DFT results

diamond cubic Si (Fd-3m), Sb on Si's site next to Zn on Si's site, charge 0, spin 1/2, about Cs symmetry, nucleus: Si with 4 Si at 2.35 to 2.36 Å, 3.79 Å from the atom with the most spin, mean of 2 alike, the higher in isotropic coupling's size of 2 such / PBEsol on HSE06 geometries (remark: probably depends on the cell's size) / net spin on the atom (in its Voronoi cell) 0.016 electrons